Experiment gives ZrN (Fm-3m) a linear thermal expansion coefficient of 7.24 10⁻⁶/K (293 to 1373 K, 4.4% porosity). Calculations on rock-salt ZrN [Fm-3m] with r2SCAN meta-GGA yield a percentage of the positive CTE contribution offset by negative-Grüneisen modes at 300 K (r2SCAN) of 0.00 % and a r2SCAN full-QHA average linear CTE at 300 K of 6.9 ppm/°C.
With r2SCAN meta-GGA, we obtain for triclinic Li6V2O7 [P-1] a percentage of the positive CTE contribution offset by negative-Grüneisen modes at 300 K (r2SCAN) of 0.00 %, a r2SCAN full-QHA average linear CTE at 300 K of 17.9 ppm/°C and a r2SCAN adiabatic barocaloric coefficient dT/dp at 300 K of 4.38 K/GPa.